We ran DFT-HSE06 on Al₀.₆₇Sc₀.₃₃N (wurtzite), Y content 8.33% of cation sites (stress-free, one quasi-random Al28Sc16Y4N48 cell) and found that its static permittivity perpendicular to c (at fixed strain) is 9.84 and its static permittivity along c (at fixed strain) is 13.78.
When the band of the symmetric C-H stretch of CH3 bonded to Si (3 modes per cell) at the reacting site after the step O-H* + SiMe3Cl → O-SiMe3* + HCl on hydroxylated m-HfO₂(1̄11) with 2.3 terminal and 2.3 bridging OH groups per nm² (1.3 nm² cell) is calculated with r2SCAN+rVV10 (remark: not checked against measurements; the product may have lower forms), the infrared intensity (per cell, field normal to the surface) is 1.9 km/mol.
When a pair made of an arsenic-on-gallium antisite defect and the hydrogen interstitial (As_Ga–Hᵢ) in zinc-blende gallium(III) arsenide (space group F4̄3m) (in its lowest form at each charge) is calculated with DFT-HSE06, the transition level above valence band (+1/-1) is 1.09 eV, the pressure coefficient of the transition level's height above the valence band (+1/-1) is 8 meV/GPa and the pressure coefficient of the transition level's depth below the conduction band (+1/-1) is 110 meV/GPa.
We ran r2SCAN+rVV10 on wurtzite Ga0.75Sc0.25N with La on 16.7% of the cation sites (stress-free, one quasi-random Ga28Sc12La8N48 cell) and found that its mean Born effective charge of Ga (perpendicular to c) is 2.74 e, its mean Born effective charge of Ga (along c) is 2.80 e, its mean Born effective charge of La (perpendicular to c) is 3.89 e, its mean Born effective charge of La (along c) is 4.00 e, its mean Born effective charge of Sc (perpendicular to c) is 3.11 e and its mean Born effective charge of Sc (along c) is 3.39 e.
When gaseous InFBr (name: bromofluoroindium) is calculated with ωB97X-D3(BJ), the zero-point energy is 0.057 eV.
We ran r2SCAN+rVV10 on the etch step (*N)2SiF2 + H(g) → (*N)SiF2• + *NH (H• breaking the Si-N back bond, from the N side; once the site has reacted with 1 HF; the site also has a dative bond to *NH2) on β-Si₃N₄(0001) with a NH₂ coverage of 6.0 nm⁻² and a NH coverage of 6.0 nm⁻² (1.50 nm² cell) (remark: this method missed its lab check on barriers; its electronic state is in doubt; semilocal DFT tends to lower or remove radicals' barriers) and found that its reverse barrier is 0.49 eV.
We ran DFT-HSE06 on Pb_Sn in free-standing monolayer 1T-SnS₂ (remark: such sites, shapes and spins missed their lab check) and found that its net spin moment (charge +2) is 0.0 μB, its distance from the Pb atom to its nearest neighbour, S (charge +2) is 2.53 Å, its Bader charge of the Pb atom (charge +2) is 1.32 e, its net spin moment (charge +1) is 1 μB, its distance from the Pb atom to its nearest neighbour, S (charge +1) is 2.69 Å and its Bader charge of the Pb atom (charge +1) is 1.16 e.
When the reaction Ta(NMe2)5 → C10H29N5Ta* + H* (by C-H scission; Ta(NMe2)5 = pentakis(dimethylamido)tantalum) at a full inhibitor layer of acetic acid (bound by AcOH → C2H3O2* + ½ H2; 6.7 per nm²), less one molecule per cell, on bare copper(111) (1.48 nm² cell, gas at 10 Pa) is calculated with transition-state theory on rev-vdW-DF2//r2SCAN+rVV10 (remark: not checked against measurements; the inhibitors move aside, over an unknown barrier; with estimated vibrations), the Arrhenius activation energy of the reaction from the adsorbed state (250 °C) is 1.80 eV, the log10 of the rate constant of the reaction from the adsorbed state in s⁻¹ (250 °C) is -3.2, the log10 of the reverse rate constant in s⁻¹ (250 °C) is -1.3 and the log10 of the reaction probability per collision (250 °C) is -17.7.
We ran DFT-r2SCAN on cleavage on the (110) plane of NaCl (space group Fm-3m) (cut between atomic planes 1.98 Å apart, with Na and Cl outermost on both sides) (remark: on a k-mesh that may miss the band edges) and found that its theoretical band gap (at a rigid opening of 0.15 Å) is 5.94 eV, its theoretical band gap (at a rigid opening of 0.3 Å) is 5.83 eV, its theoretical band gap (at a rigid opening of 0.45 Å) is 5.72 eV, its theoretical band gap (at a rigid opening of 0.54 Å) is 5.65 eV, its theoretical band gap (at a rigid opening of 0.6 Å) is 5.60 eV and its theoretical band gap (at a rigid opening of 0.8 Å) is 5.46 eV.
When C₂H₄ on the 0.5 ML threefold-O (2×1) precovered Mo(110) surface (coverage 0.89 per nm², intact) is calculated with vdW-DF2 (remark: a bond of the surface opens), the shortest bond from adsorbate C to surface Mo is 2.35 Å.
When Ti_5 cluster adsorbed on Ru(0001) (lowest flat-lying form) is calculated with r2SCAN+rVV10 (remark: the program warned about an electronic state), the shortest Ti-Ti distance within the cluster is 3.07 Å, the shortest distance to a surface Ru atom is 2.20 Å, the net Bader charge on the cluster is 4.79 e, the net Hirshfeld spin moment on the cluster is 0.9 μB and the adhesion energy against the free cluster frozen in this shape (positive if bound) is 22.47 eV.
When the reaction O-H* + Hf(NMe2)4 → O-Hf(NMe2)3* + HNMe2 (Hf(NMe2)4 = tetrakis(dimethylamido)hafnium) at a full inhibitor layer of acetic acid (bound by AcOH + OH* → C2H3O2* + H2O; 0.7 per nm²) on methylated a-SiO₂ (SiOCH model) with 2.8 Si-CH₃ and 1.4 OH per nm² (1.45 nm² cell) is calculated with HSE06-D3(BJ)//r2SCAN+rVV10 (remark: not checked against measurements; one patch of a glass that a learned potential made; the slab may have a lower form; the top may be a constrained point on the way into the layer), the transition-state energy (relative to the separated reactants) is -0.41 eV.